According to revTPSS, the (11-20) surface of wurtzite AlP (P63mc, No. 186) (11.6 Å thick film) has an electron affinity χ of 3.89 eV. At the TASK level, CaMg2Hg3O6 (C2/m, No. 12) shows a hole effective mass (harmonic mean over directions) of 1.368 mₑ. According to r2SCAN, the (11-20) surface of PdNiCu2 (R-3m, No. 166) (5.2 Å thick film) has a vacuum work function of 4.50 eV. According to r²SCAN+rVV10, neutral Ca on the Ni site (Ca_{Ni}) in CaNi4Au8 (C2/m, No. 12) (26-atom simulation cell) has a DOS within ~0.4 eV of E_F of 0.639 states/eV per atom. At the r2SCAN level, a Ru substitutional on Co (Ru_{Co}) in TiMnCo4 (F-43m, No. 216) (1 in every 16 substituted) (remark: doubtful) shows a cell length a of 6.686 Å, an avg. dopant–NN distance (6 neighbors) of 2.431 Å and a ΔV_atom/V_atom of 1.876 %. At the HSE12s level, a neutral In monovacancy (V_{In}) in In4NPAs2 (P-42m, No. 111) (32-atom simulation cell) shows a DOS within ~0.4 eV of E_F of 0.283 states/eV per atom. At the r2SCAN level, the neutral Cu interstitial (Cu_{i}) in ScMnF5 (C2/c, No. 15) (28-atom host supercell, chemical potentials taken from the elemental phases) shows a ΔE_f of 2.88 eV. At the r²SCAN+D4+SOC level, La3Ga3Al (P-1) shows a DOS within ~0.4 eV of E_F of 0.640 states/eV per atom. At the HSEsol level, the (100) surface of BaMg2PtAu (I4mm, No. 107) (6.6 Å thick film) (remark: doubtful: it includes the strain energy of another functional's geometry) shows a surface energy γ of 0.86 J/m². Experiment gives undoped Ca2SnO4 (Pbam) a band gap of 5.05 eV. At the optB86b-vdW level, a W substitutional on Sn (W_{Sn}) in Ca2SnO4 (Pbam, No. 55) (1 in every 4 substituted) shows a theoretical largest E_g near the Fermi energy of 2.683 eV and a theoretical HOMO-LUMO gap of 0.074 eV. According to PBEsol, a (001) film of CdHgTe2 (about 12 Å thick (on the ordered crystal's own axes)) has an electron affinity χ of 3.96 eV. At the PBEsol+DMFT level, VZrCN (R-3m, No. 166) shows a maximum long-time d-shell magnetic moment in the paramagnetic phase of 0.300 μB, a largest instantaneous d-electron local moment of 1.786 μB and a m*/m_band of 1.327. At the HSE06 level, the (001) surface of KGaH2 (Cmcm, No. 63) (18.0 Å thick film) shows an ionization potential (IP) of 2.75 eV. According to EV93, the (110) surface of MgHfZrZn (P4mm) (10.9 Å film) has a vacuum work function of 3.40 eV. According to PBEsol, the (001) surface of Co4Ni (Immm) (12.2 Å film) has a vacuum work function of 4.48 eV. According to HISS, a (100)-oriented film of CaAl2Se4 (thickness t ≈ 7 Å (ordered-cell indices)) has an ionization potential (IP) of 7.21 eV.